First-principles data

strontium dysprosium oxide (SrDy2O4) (Fd-3m) by Boltzmann equation in r²SCAN -> off-diagonal share of the lattice thermal conductivity at 600 K from r2SCAN Boltzmann transport 8.05 %, ratio of κL in the most conductive direction to that in the least conductive at 600 K (Boltzmann transport, r²SCAN) 1.00, worst-direction phonon thermal conductivity kph at 600 K (Boltzmann transport, r2SCAN) 6.08 W m⁻¹ K⁻¹, r2SCAN BTE mode-averaged phonon linewidth normalized by frequency at 600 K 4.15 %, lattice thermal conductivity (κxx + κyy + κzz)/3 at 600 K in r2SCAN 6.08 W m⁻¹ K⁻¹
theta-Al2O3 (C2/m) by Boltzmann equation in r²SCAN -> off-diagonal share of the lattice thermal conductivity at 600 K from r2SCAN Boltzmann transport 5.00 %, ratio of κL in the most conductive direction to that in the least conductive at 600 K (Boltzmann transport, r²SCAN) 1.79, worst-direction phonon thermal conductivity kph at 600 K (Boltzmann transport, r2SCAN) 12.58 W m⁻¹ K⁻¹, r2SCAN BTE mode-averaged phonon linewidth normalized by frequency at 600 K 1.60 %, lattice thermal conductivity (κxx + κyy + κzz)/3 at 600 K in r2SCAN 16.9 W m⁻¹ K⁻¹